DFT results

Compound & Symmetry & Functional & Result \\
\hline
Ti$_4$AuSbN$_2$ & No. 187 & r²SCAN & V$_{zz}$ at the Sb nucleus -24.7 ×10²¹ V/m²; EFG asymmetry parameter η at the Sb site 0.00; Sb NQCC (absolute value) 324 MHz; Sb NQR frequency ν$_{NQR}$ (highest line) 97.3 MHz; V$_{zz}$ at the N nucleus -0.34 ×10²¹ V/m²; EFG asymmetry parameter η at the N site 0.00 \\
C26H22N6S8 & P-1 & r2SCAN+rVV10 & C–H nearest-neighbor distance 1.09 angstrom; C–N nearest-neighbor distance 1.16 angstrom; minimum C–C interatomic distance 1.35 angstrom; C–S nearest-neighbor distance 1.67 angstrom \\
SrGe2VO7 & C2 & HSE06 & computed direct band gap 3.35 eV \\
Au$_{3}$Rh$_{3}$Sc$_{2}$ & Pmmm & HSE06 & computed energy gap 0.00 eV \\
AuGa$_{2}$Mg$_{2}$ & C2/m & r²SCAN & width of the energy range where the principal components of Re ε differ in sign 0.00 eV; average imaginary part of the interband relative permittivity (800–2500 nm) 42 \\
ordered SrMgGe$_{0.5}$Si$_{0.5}$ & P$\bar{6}$m2 & r²SCAN & effective mass of electrons 0.22 m0 \\
Cl$_{2}$F$_{4}$SnTl$_{2}$ & C2/m & r2SCAN+rVV10 & Sn–F nearest-neighbor distance 1.98 angstrom; Sn–Cl nearest-neighbor distance 2.43 angstrom; Tl–F nearest-neighbor distance 2.87 angstrom \\
Ca2CdAsP & Cmc21 & r2SCAN+rVV10 & 3p orbital population per P atom (occupied states) 4.8; occupied P 3p band center relative to the valence band maximum -1.86 eV \\
AcZn$_2$KF$_8$ & I$\bar{4}$ & r2SCAN+SOC & valence-band spin splitting 1 meV; conduction-electron spin splitting 0.00 meV \\
As$_{2}$CaK$_{2}$Zn & Ibam & r2SCAN+rVV10 & enthalpy of formation -0.78 eV/atom \\
Lu2CTe & P63/mmc & r²SCAN & interband ε$_{2}$ at 3 eV 6.4; interband ε$_{2}$ at 5 eV 11 \\
AgPt$_{2}$S$_{4}$ & P2/m & HSE06 & computed energy gap 1.07 eV \\